Calculated properties

| crystal | case | method | remark | removal energy (at the easiest site found, with any ligands taken from the surface) [eV] |
|---|---|---|---|---|
| F adsorbed on clean Si(100)-p(2×2) with tilted dimers, 3.4 atoms/nm² | removal of one surface atom as SiF2(g), 1.18 nm^2 surface supercell | RPBE//r²SCAN+rVV10 | not checked against measurements; an upper bound | 3.75 |